LaMn<sub>7</sub>O<sub>12</sub> (Im-3), substitutional Ge on the Mn site (4-fold site), 1 out of 14 by r2SCAN meta-GGA => substitution energy 2.41 eV
ZrSe2Br2 (P-1), sheet, 1 layer by r2SCAN+D3(BJ) => heat of formation -1.35 eV/atom
BaSr<sub>4</sub>Ca<sub>8</sub> (C2/m) by r2SCAN meta-GGA => heat of formation 0.02 eV/atom
Pb<sub>3</sub>TeO<sub>4</sub>I<sub>2</sub> (Amm2), (010) surface plane, slab thickness = 8.6 Å by HISS+SOC => calculated VBM–CBM gap 2.08 eV
Pd<sub>2</sub>Te (I4/mmm), (001) surface plane, slab thickness = 16.5 Å by vdW-DF3-opt2 => density of states within about 0.2 eV of the Fermi energy 0.566 states/eV per atom
Ir<sub>6</sub>CoGa<sub>5</sub> (Immm), (001) surface plane, slab thickness = 6.4 Å by PBEsol+DMFT => largest long-lived d-shell local moment in the paramagnetic state 0.781 μB, largest equal-time local magnetic moment of any d shell 1.580 μB, ratio of the quasiparticle effective mass to the band mass 1.244
tetragonal CeNbO<sub>4</sub>, (001) surface plane, slab thickness = 11.2 Å by DFT (PBEsol) => average nearest-neighbour interatomic distance 1.950 Å, separation of the film's two opposite outermost atomic planes 10.20 Å, minimum interatomic distance 1.826 Å
ZrMo<sub>2</sub>VS<sub>8</sub> (Imm2), substitutional In on the Mo site, 1 out of 4 by r2SCAN+D3(BJ) => unit cell dimension a 3.350 Å, b lattice parameter 24.07 Å, c 5.823 Å, average nearest-neighbor distance at the 6-coordinate dopant site 2.589 Å, per-atom volume change ΔV/V<sub>0</sub> 4.317 %
Sr<sub>2</sub>AlBiO<sub>6</sub> (I4/m), (100) surface plane, slab thickness = 8.3 Å by DFT-LDA (remark: doubtful: it includes the strain energy of another functional's geometry) => surface energy σ 1.50 J/m2
NaCr<sub>5</sub>Se<sub>8</sub> (C2/m) by BLYP => maximum atom-resolved spin moment 2.857 μB
W<sub>3</sub>Mo<sub>2</sub>Ni (Amm2), (010) surface plane, slab thickness = 6.4 Å by r2SCAN meta-GGA => surface energy σ 3.23 J/m2
Cd<sub>3</sub>S<sub>2</sub>Se (Fdd2), substitutional Sb on the Se site, 1 out of 4 by TASK (remark: doubtful: the moment doesn't fit the electron count, so bands are partly filled on this k-mesh) => calculated largest energy gap near the Fermi level 1.389 eV, calculated HOMO-LUMO gap 0.000 eV
Sc5IrIn4 (P4/mmm) by r2SCAN meta-GGA => bulk modulus B<sub>0</sub> 82 GPa
Y<sub>3</sub>NpH<sub>8</sub> (Pm-3m) by MACE-MPA-0 (machine-learned potential) (remark: not the ground state) => bulk modulus B<sub>0</sub> 86 GPa
C15b HfNi<sub>5</sub> by DFT (PBEsol) => average volume per atom 11.9 Å3/atom
Ta2WMn (Pmma) by HISS+SOC => density of states within about 0.2 eV of the Fermi energy 0.436 states/eV per atom
Fe<sub>2</sub>Pd<sub>3</sub>Ni, (100) surface slab, ~12 Å thick ({112} of the parent tetragonal lattice) by BLYP => magnetization M 1.32 μB/atom
Sc<sub>2</sub>Sb, (101) surface slab, approximately 7 Å thick, with Cu on the outermost Sc sites by v2-sregTM => calculated VBM–CBM gap 0.00 eV
Sc3PdO (I4/mcm), (100) surface, 6.0 Å film by r2SCAN meta-GGA => electron work function 2.78 eV
TiMo<sub>3</sub>S<sub>5</sub>Se<sub>3</sub> (Cm), substitutional Sb on the Se site (site 2 of 3), 1 out of 6 by DFT-LDA => density of states within about 0.4 eV of the Fermi energy 0.525 states/eV per atom
CdHg<sub>2</sub>Se<sub>2</sub>Te (Cmc2<sub>1</sub>), (110) surface plane, slab thickness = 19.8 Å by Stillinger-Weber (force field) => surface energy σ 0.57 J/m2
CrAlSe<sub>3</sub> (P2<sub>1</sub>/m), 2D sheet, 1L nanosheet by HISS => harmonic mean of the directional hole effective masses 0.396 m_e, maximum atom-resolved spin moment 3.181 μB
MgPd8 (I4/mmm), (100) surface, 4.1 Å film by r2SCAN meta-GGA => surface energy σ 1.83 J/m2
WMo8Pt3 (P2/m), neutral Pt vacancy (next to 10 Mo and 2 W), 24-atom cell by r2SCAN+D3(BJ) => density of states within about 0.4 eV of the Fermi energy 0.863 states/eV per atom
ScZn<sub>2</sub>SbO<sub>6</sub> (R3), neutral Sc vacancy, 40-atom supercell by DFT (PBEsol) => net spin magnetisation per cell 3 μB, maximum atom-resolved spin moment 0.252 μB
Zr<sub>3</sub>CoGe<sub>2</sub> (Pnma), (001) surface plane, slab thickness = 15.6 Å by r2SCAN+rVV10 => density of states within about 0.2 eV of the Fermi energy 0.731 states/eV per atom
V<sub>5</sub>Al (Cmmm) by DFT (PBEsol) => average volume per atom 13.3 Å3/atom
LaPtPdIn (P-6m2), (11-20) surface plane, slab thickness = 11.5 Å by HSE03 => calculated VBM–CBM gap 0.00 eV
SrLaGa2 (P21/m), (010) surface, 10.8 Å film by rMS-RPBEl (remark: doubtful: it includes the strain energy of another functional's geometry) => surface energy σ 0.79 J/m2
CsHgBrI2 (P21/m), (010) surface, 13.4 Å film by DFT (PBEsol) => CBM depth below vacuum 3.75 eV
Mg<sub>2</sub>Y<sub>2</sub>AgAu<sub>3</sub> (I4mm) by DFT (PBEsol) => heat of formation -0.62 eV/atom
Pb₃SSeTe (P3m1), substitutional bismuth on the selenium site (site 2 of 2), 1-in-6 replacement by HSE12 => calculated largest energy gap near the Fermi level 0.653 eV, calculated HOMO-LUMO gap 0.000 eV